First-principles data

r²SCAN predicts that TaWB3 [Cmcm] has a shear modulus of elasticity of 219 GPa, a Young's modulus E of 540 GPa, a Poisson's ratio of 0.23, a density ρ of 13.7 g/cm3, a modulus of hydrostatic compression of 334 GPa and a universal anisotropy index A^U of 0.16.
r²SCAN predicts that Mg3NiSi3 [C2/m] has an avg. Im ε_inter for λ from 800 to 2500 nm of 20.
r²SCAN gives V4CrAl [C2/m] a V–V nearest-neighbor distance of 2.53 Å, a minimum V–Cr interatomic distance of 2.55 Å and a minimum Cr–Al interatomic distance of 2.62 Å.
r²SCAN gives Nd4MnOSe6 [P6_3mc] a mean Bader atomic volume of neodymium of 19.0 Å3, a mean Bader atomic volume of manganese of 12.8 Å3, a mean Bader atomic volume of oxygen of 13.7 Å3 and a mean Bader atomic volume of selenium of 30.2 Å3.
r²SCAN gives Ni2PdCu9 [P4/mmm] a worst-axis ρ0λ of 9.02 ×10⁻¹⁶ Ω m².
r²SCAN gives Y2RuPdC [P4/mmm] a free-carrier plasma frequency of 5.09 eV, a root mean square (RMS) electron velocity on the Fermi surface of 5.98 ×10⁵ m/s, an interconnect figure of merit ρλ of 11.8 ×10⁻¹⁶ Ω m², a minimum plasma frequency of 4.09 eV, a maximum Drude plasma frequency of 6.66 eV and a figure of merit ρλ along the optimal transport axis of 7.49 ×10⁻¹⁶ Ω m².
r²SCAN predicts that Pd3CrS4 [P-43m] has a Re(ε) at 633 nm of 3.4 and an imaginary dielectric function ε2(633 nm) of 10.
r²SCAN predicts that Pd5TlSe [P4/mmm] has a R(450 nm) of 55 %, a R(550 nm) of 59 %, a R(633 nm) of 61 % and a R(650 nm) of 62 %.